Simulation summary

compound; space group; system; functional; result
SrSnN2; P212121; -; DFT (r2SCAN); "modulus of elasticity in shear 45 GPa; Young's modulus 115 GPa"
Cu7S3Cl4; R3; (14-50) surface; DFT (r2SCAN); surface energy 0.31 J m-2